Simulation summary

crystal & space group & case & theory & remark & result \\
\hline
bixbyite In2O3 & Ia-3 & substitutional Se on the O site, 1E20 defects/cm3 of charge +4, Se shifted off its lattice site (interstitial-like, adjacent vacancy), phonon scattering by carriers not included & HSE06 (partly with r2SCAN force constants) + T-matrix and Boltzmann transport & the same calculation in r2SCAN missed its lab check on dopants that give free carriers; the defect's scattering is probably a little low & lattice thermal conductivity suppression (1 − κL/κL,0) at 300 K 50 %; 300 K thermal resistivity rise due to defects 78 m K/kW \\
Hf(NMe2)4 adsorbed on AlN(10-10), with one F on each top Al and one H on each top N & - & molecular adsorption, coverage 1.08 nm⁻² & r2SCAN+rVV10 & not checked against measurements & energy of adsorption, negative when adsorption is favorable -1.06 eV \\
β-Ga2O3 & C2/m & substitutional Pt on the Ga site, charge +1, on the Ga site with 6 O at 1.94 to 2.07 Å, atom: Ga with 6 O at 1.91 to 2.13 Å, 3.1 Å from the defect & DFT-r2SCAN & - & QTAIM atomic charge of Ga in the ground state 1.99 e; shift in the QTAIM atomic charge of Ga from its value in the defect-free crystal -0.01 e \\
monolayer of MoS2 & - & one impact of a neutral 50 eV Ar atom, incident at 75° from the normal, on a line that passes 1.74 Å from S at the top and 1.81 Å from S at the top, slab at 0 K & r2SCAN molecular dynamics & not checked against measurements; one trajectory, not a mean & outgoing angle of the reflected argon atom with respect to the surface normal 76 deg; angular deflection of the scattered argon from its initial direction 29 deg \\
HfZrO4 & Pc & interstitial H complexed with substitutional W on the Hf site, polar orthorhombic phase, Hf and Zr in alternate (001) planes, charge 0, spin 1/2, about C1 symmetry, nucleus: Zr with 7 O at 2.04 to 2.26 Å, 3.49 Å from the atom with the most spin & r2SCAN on HSE06 geometries & not checked against measurements & ⁹¹Zr quadrupole coupling constant CQ 21.7 MHz \\
near-interfacial O_i defect in the SiO2-on-4H-SiC(11-20) structure & - & a-SiO2, 3.5 Å from interface 1, bonding 1 O + 1 Si (charge +1) / 2 Si (charge -2) & DFT-r2SCAN & one site in one model; the defect moves or rebonds away from this site; not converged with the cell's size; its depth differs with its charge; the same calculation in HSE06 missed its lab check & effective correlation energy U_eff at charge state -1 -1.03 eV \\
gas-phase WOCl4 + CH3CH(CH3)OH ⟶ WO(CH3CH(CH3)O)Cl3 + HCl & - & - & ωB97M-V//ωB97X-D3(BJ) & this method missed its lab check on transition metals' reaction enthalpies & ΔH_rxn at 298 K -42.7 kJ/mol; Gibbs free energy change for the reaction at 100 °C and 1 bar -32.5 kJ/mol; Gibbs free energy change for the reaction at 200 °C and 1 bar -29.2 kJ/mol; Gibbs free energy change for the reaction at 300 °C and 1 bar -25.8 kJ/mol; Gibbs free energy change for the reaction at 400 °C and 1 bar -22.4 kJ/mol \\
a Si vacancy near the interface of pseudomorphic Si0.75Ge0.25 on Si(001) & - & 3.4 Å into the Si0.75Ge0.25 from interface 1 & DFT-r2SCAN & one site in one model; one charge is only metastable; a nearby site is lower; a lower state of another sort isn't counted; the same calculation in HSE06 missed its lab check & defect transition level (+1/0) above EV of Si0.75Ge0.25 -0.23 eV; defect transition level (-1/-2) above EV of Si0.75Ge0.25 -0.08 eV \\